Calculated properties

reactant complex (RC) for the ligand-exchange reaction Al(CH3)2Cl + TiCl4 → Al(CH3)Cl2 + Ti(CH3)Cl3 in the gas phase, spin multiplicity 1
functional: ωB97X-D3(BJ)
r_Ti–C (bond formed during the reaction): 4.31 angstrom
Mayer bond order for the titanium–carbon bond established in the course of the reaction: 0.00

cubic Y2O3, Al replacing Y (AlY), Y site surrounded by 6 O atoms averaging 2.28 Å away, m_tot(q = 0) = 0 μB, m_tot(q = -1) = 1 μB
functional: HISS + one-dimensional multiphonon theory with HSE06 coupling
remark: such values missed their lab check badly, and real capture can be far faster
σ_n(T = 300 K) for direct multiphonon capture of an electron at a defect of charge 0: 6.8e-16 cm²

Ge(OGeH3)2(GeH3)–GeH3 molecule in water, prior to attack on the bond marked by the dash
functional: ωB97M-V/SMD//B3LYP-D4
Ge–Ge(leaving group) Wiberg bond index: 0.93
IAO atomic charge at the Ge centre: 0.91 e
IAO-derived partial atomic charge on the Ge being displaced: 0.26 e
ε_HOMO: -8.860 eV
lowest virtual orbital energy ε_L (possibly a diffuse state): 0.987 eV

reaction Ir(EtCp)(chd)(g) + 4.633 N2H4(g) → Ir(s) + 139/15 HCN(g) + 17/3 H2(g) + 56/15 CH4(g), chd: 1,3-cyclohexadiene
functional: ωB97M(2) with measured sublimation enthalpies
remark: the same calculation in ωB97M-V missed its lab check
heat of reaction at 298 K (ΔH): 4.17 eV

4H-SiC, vanadium replacing Si complexed with Mg replacing Si, 4H polytype, charge -2, spin 1/2, on the quasi-cubic site of Si and the quasi-cubic site of Si, about C1 symmetry, nucleus: Si with 4 C at 1.82 to 1.90 Å, 3.05 Å from the atom with the most spin
functional: HSE06
remark: the isotropic part lacks core polarization
²⁹Si isotropic hyperfine coupling constant: -28.6 MHz
anisotropic ²⁹Si hyperfine constant b (A∥ = a + 2b): -1.37 MHz

fluorine-terminated m-HfO2(-111) with a F surface density of 18.3 nm⁻², reaction Hf* + 4 F* + iPrOH(g) → Hf vacancy + HfF3(OiPr)(g) + HF(g) at a top Hf atom (originally bonded to 6 F; already out on the surface, 6.3 Å from its lattice site), rebuilt surface, 1.31 nm² simulation cell
functional: rev-vdW-DF2//r2SCAN+rVV10
remark: r2SCAN+rVV10 missed its lab check on which materials etch; the surface has many rebuilt forms, and lower ones may exist; the surface is metastable, as it has a lower form
overall reaction energy, normalized per atom removed: 2.33 eV

bimolecular gas-phase exchange GeH2Cl2 + BH3 → GeH3Cl + BH2Cl
functional: ωB97X-D3(BJ)
entropy of the singlet transition state relative to the separated reactants at 298 K and 1 bar: -140.0 J/(mol K)
ΔZPVE from the separated reactants to the singlet TS: 12.1 kJ/mol

non-crystalline In-Zn oxide of metal composition In:Zn = 1:3, Zn atom (bonded to 4 O; 2.67 Å from the defect) at interstitial H (charge -1; as a hydroxyl; nearest metals Zn at 2.5 Å, Zn at 2.6 Å, Zn at 2.7 Å, Zn at 2.7 Å and In at 2.9 Å)
functional: LAK on r2SCAN geometries
remark: such values missed their lab check; a learned potential made the glass; it may ionize in a larger cell; metals trap two of the electrons, and in HSE06 such forms are almost never as stable as charge +1; includes a lasting rearrangement of the glass
⁶⁷Zn quadrupole coupling C_Q (eQV_zz/h): 11.2 MHz

non-crystalline Ga-Zn oxide of metal composition Ga:Zn = 1:2, Zn atom (bonded to 3 O; to 4 O without the defect; 2.67 Å from the defect) at interstitial H (charge -1; as H on metal; nearest metals Zn at 1.7 Å, Ga at 1.7 Å, Zn at 2.7 Å, Zn at 3.0 Å and Zn at 3.1 Å)
functional: HSE06 on r2SCAN geometries
remark: such values missed their lab check; a learned potential made the glass; usually not the lowest form at this charge
⁶⁷Zn quadrupole coupling C_Q (eQV_zz/h): 51.5 MHz

a Si dangling bond (backed by two O and one Si) near the interface of SiO2 on Si(111), 1.4 Å into the amorphous SiO2 from interface 1, total charge 0, reaction: Si• + H2O → Si-OH + H
functional: HSE06 + transition-state theory with a kT/h prefactor
remark: one path at one site in one model; the bonds that change differ from those named; the released atom ends up bonded, not free; an end point may not be fully relaxed; the path dips below its end; only one step of a longer route, starting from an intermediate; not checked against measurements
decadic logarithm of the ZPVE-corrected rate constant of the reverse reaction in s⁻¹ at 125 °C: 6.3
decadic logarithm of the ZPVE-corrected rate constant of the reverse reaction in s⁻¹ at 400 °C: 9.2

wurtzite GaN (P63mc), F on N's site next to Fe on Ga's site, charge +2, spin 5/2, about Cs symmetry
functional: PBEsol on HSE06 geometries
net spin magnetization summed over all F sites: 0.08 electrons
net spin magnetization summed over all Fe sites: 3.83 electrons
net spin magnetization summed over all Ga sites: 0.16 electrons
net spin magnetization summed over all N sites: 0.92 electrons

gaseous RhCp(NCMe), name: (acetonitrile)(cyclopentadienyl)rhodium
functional: r2SCAN-D4//ωB97X-D3(BJ)
remark: not checked against measurements
vertical ionization potential: 7.37 eV
adiabatic IE with rearrangement upon ionization: 6.18 eV
vertical electron affinity (VEA): 0.72 eV

Al5Y3O12 garnet, Ir replacing Y (IrY)
functional: HSE06
shortest Ir–O bond length, q = +3: 2.07 angstrom
Δr(Ir) from the lattice site, q = +3: 0.01 angstrom
shortest Ir–O bond length, q = +2: 2.13 angstrom
Δr(Ir) from the lattice site, q = +2: 0.01 angstrom
shortest Ir–O bond length, q = +1: 2.02 angstrom
Δr(Ir) from the lattice site, q = +1: 0.49 angstrom

Rh(C2H4)2(acac) adsorbed on Rh(211) precovered with 7.9 O per nm², 1.78 nm² cell, acac: acetylacetonate
functional: RPBE//rev-vdW-DF2
remark: the same calculation in rev-vdW-DF2 missed its lab check on clean surfaces; the surface itself rearranges
ΔE_ads (negative for stable adsorption): 0.33 eV

near-interface O vacancy plus F at the 4H-SiC(11-20)/SiO2 interface, 0.6 angstroms inside the SiO2 (amorphous) from interface 1
functional: HSE06
remark: one site in one model; not checked against measurements
passivation energy E_pass vs. F2 molecules at E_F = E_v + E_g/2 of 4H-SiC (exothermic if negative): -3.84 eV
reaction energy for defect + HF → passivated defect + 1/2 H2 (negative if exothermic), Fermi level at midgap of 4H-SiC: -0.93 eV

hydroxylated hexagonal La2O3(0001), with 10.0 OH per nm², reaction O-H* + O-La(OH)2* → (O)2La(OH)* + H2O (condensation; following O-H* + LaCp3 → O-La(C5H5)2* + CpH and then O-La(C5H5)2* + H2O → O-La(C5H5)(OH)* + CpH and then O-La(C5H5)(OH)* + H2O → O-La(OH)2* + CpH; the grafted La is bonded to one O and two OH of the surface), 1.20 nm² cell
functional: HSE06-D3(BJ)//r2SCAN+rVV10
remark: not checked against measurements
reaction energy ΔE_r to the isolated products: 1.61 eV
reaction energy including product desorption, at the best site found: 1.39 eV
reaction energy to the adsorbed products, before desorption: 0.65 eV
desorption energy E_des (gaseous product): 0.96 eV

an extra Cl atom in amorphous Ti35Al15N50, mean over cells, most stable site half filled in equilibrium with ideal Cl2 gas
functional: PBEsol on rescaled r2SCAN geometries
remark: not checked against measurements; the glass itself settled at a site, which makes this unsure; a cell of the glass isn't fully settled; a most stable site has a host atom moved to another place, and a lower one may have been missed; a site's energy may be too low, if the glass itself settled; a learned potential made the glass
log10 gas pressure (bar, 25 °C): -56.5
log10 gas pressure (bar, 100 °C): -43.3
log10 gas pressure (bar, 400 °C): -20.0

wet-etch step in which aqueous HF2⁻ breaks the Ta-O bond of the Ta2O5 cluster model TaO(OH)2-OTaO(OH)2, explicit solvation by 6 further H2O, 1 mol dm⁻³ etchant, mechanism in which the metal first coordinates the new ligand
functional: ωB97M-V/SMD//B3LYP-D4
remark: this method missed its lab check; no saddle was found, so a constrained structure stands in for it; includes the metal's uptake of water; the metal may hold too few waters; forms with a further bridge, which can be much lower, were left out
electronic energy of the fourth transition state (Ta–O bond breaking) with respect to the isolated reactants: -178.5 kJ/mol

β-Si3N4(0001) with 6.0 NH2 and 6.0 NH per nm², gain peak (mostly the C-H stretch of CH3 bonded to N) in the infrared difference spectrum (after less before, reacting groups only, field normal to the surface, 20 cm-1 line width) of the step N-Hf(NH2)(NEtMe)2* + NH3 → N-Hf(NH2)2(NEtMe)* + HNEtMe (earlier: Hf(NEtMe)4 binds at N-H and loses NEtMe as HNEtMe, then NH3 replaces the grafted group's NEtMe with NH2, releasing HNEtMe), 1.5 nm² cell
functional: r2SCAN+rVV10
remark: such values missed their lab check in r2SCAN+rVV10; the product may have lower forms
ν̃_harm: 2960 cm⁻¹

SiH2I2* → SiH2I* + I* on Ni/Si-terminated NiSi(111) with 2.6 preadsorbed PF3 per nm², 1.16 nm² surface supercell
functional: harmonic transition-state theory on optB88-vdW//rev-vdW-DF2
remark: the same calculation in rev-vdW-DF2 missed its lab check on clean surfaces' barriers; the layer rearranges into a higher form than its reference, and a lower one may exist
log10 of the backward rate constant in site⁻¹ s⁻¹ at 300 °C and unit coverages: -4.3

the aqueous conversion of [Ag(C2H3O2)(OH)]⁻ (linear, singlet, ligand bound by 1 carboxyl O) to [Ag(C2H3O2)(OH)(H2O)]⁻ (T-shaped, singlet, ligand bound by 1 carboxyl O), balanced by liquid water; ligand, in any protonation state: acetate
functional: LC-ωPBE-D3(BJ)/SMD//B3LYP-D4 with no outer waters
remark: not checked against measurements
ΔG° at 25 °C: 26.7 kJ/mol

reaction IrCl(CO)3* → IrCl(CO)2* + CO* on Si-terminated IrSi(011) (axes b < a < c) precovered with 7.6 CH3 per nm², 1.57 nm² surface supercell
functional: r2SCAN+rVV10//rev-vdW-DF2
remark: the same calculation in rev-vdW-DF2 missed its lab check on clean surfaces' barriers; the layer rearranges into a higher form than its reference, and a lower one may exist; any barrier to entering the layer is left out
transition-state energy relative to the gas-phase reactant: -0.09 eV

beta-Ga2O3, Mg replacing Ga complexed with Hf replacing Ga (MgGa–HfGa), defect charge +1, S = 1/2, Ga positions (6 × O, d_avg = 2.00 Å) and (6 × O, d_avg = 2.00 Å), ~C1 point symmetry
functional: DD-PBE0 on HSE06 geometries
net spin magnetization summed over all Ga sites: -0.01 electrons
net spin magnetization summed over all Hf sites: 0.00 electrons
net spin magnetization summed over all Mg sites: 0.00 electrons
net spin magnetization summed over all O sites: 1.02 electrons

fluorine substituting for oxygen in amorphous indium gallium zinc oxide (In:Ga:Zn = 5:1:6), net charge +1, twofold-coordinated fluoride, F–In distances 2.08 and 2.08 Å
functional: r²SCAN
remark: a learned potential made the glass
harmonic wavenumber of the highest localised defect vibration (host immobilised): 512 cm⁻¹
atoms-in-molecules (AIM) charge on that fluorine atom: -0.79 e

amorphous InGaZnO4 with a low mass density of 4.75 g cm⁻³, O atom (bonded to 2 In and 1 Ga; 3.06 Å from the defect) at an O vacancy holding one H (charge +1; as H on metal; the missing O was bonded to 2 In and 1 Ga; nearest metals Ga at 1.7 Å, In at 2.2 Å, In at 2.3 Å, Ga at 3.0 Å and Zn at 3.1 Å)
functional: r²SCAN
remark: not checked against measurements; a learned potential made the glass; without the cell's charged background, about 0.2 eV higher per unit of positive charge; with the core hole its sign may differ
O 1s binding energy shift without final-state effects, relative to the O average in the defect-free film: -0.14 eV
initial-state oxygen 1s core-electron binding energy minus that of the same atom without the defect: 0.17 eV

perovskite BaZrO3 with 1 Zr replaced by Sc and 1 O by F in a supercell of 8 formula units, stress-free Pm cell, most stable ordering found, pseudocubic frame with a ≤ b ≤ c, single-domain state at 0 K, strain held fixed
functional: LDA
remark: the same calculation in r2SCAN+rVV10 missed its lab check; the cell is polar, so this may be a frozen ferroelectric's response
Tr(ε_static)/3: 43.1
total (electronic + ionic) dielectric constant along a: 43.1
b-axis static k value: 45.7
static ε_r along c: 40.5

vacuum-separated ZrO2 (011) slab containing 8 cation planes and constructed from the non-centrosymmetric orthorhombic structure (space group Pca2_1), polarization along c, per 38 Å² cell: 4 H2O on each side, 1 H⁺ removed from the positive side and added to the negative side
functional: PBEsol on r2SCAN+rVV10 geometries
remark: not checked against measurements; some molecules are loosely bound and turn easily; sensitive to the arrangement of H
electron potential energy in vacuum outside the positive polar surface minus that outside the negative one: 1.22 eV

a free-standing (101) film of 6 cation layers cut from tetragonal (P42/nmc) Hf0.5Zr0.5O2, indexed on a 3.6 × 3.6 × 5.2 Å cell, Hf and Zr in alternate planes, bare, doped with 2 In for Hf and 1 O vacancy per 45 Å² cell, dopants in the middle layers
functional: r2SCAN+rVV10
remark: not checked against measurements; the doped film is only metastable
average effective coordination number of In: 6.15
average length of the bonds formed by indium: 2.216 angstrom
average Bader charge of In: 2.01 e
minimum distance between indium atoms: 3.61 angstrom
min. V_O–In spacing: 4.15 angstrom
avg. bond-vector change (far from dopants): 0.13 angstrom

amorphous MgAl2O4 with one added Mo atom, Fermi level in the centre of the gap
functional: HSE06 on r2SCAN geometries
remark: not checked against measurements; a learned potential made the glass; a higher charge may be more stable
ground-state charge state: 3 e

bare Si0.5Ge0.5(100), with buckled dimers (p(2×2)), reacted H2O2 (split into OH (on Ge and Si) and OH (on Si)), coverage 0.82 per nm²
functional: r2SCAN on r2SCAN+rVV10 geometries
remark: one random arrangement of the alloy; other products may be lower
vacuum-level shift upon adsorption (vs. the adsorbate-free surface): -0.30 eV

monoclinic BiSbTe3 (P2/m), Ba replacing Bi (BaBi), alloy with ordered site occupancies
functional: HSE06 + a hydrogenic model with r2SCAN's band mass
remark: an unsure finite-size correction; spin-orbit coupling matters here, and is left out; this method missed its lab check
transition level ε(0/1-) measured from the VBM: 0.00 eV
transition level ε(0/1-) measured down from the CBM: 0.63 eV

Ru at the Rh(111)/Ti(0001) coincidence interface, solute on the most compressed Rh site, 1 solute per 1.00 nm², 16:13 surface-cell match, 13.9° rotation, Ti strained 1.6% and 1.6%
functional: r²SCAN
remark: not checked against measurements; an idealized interface, with no sites tried inside the Ti; a lower structure may exist
energy of the segregated solute minus that of the solute on a substitutional site in bulk Rh: 0.13 eV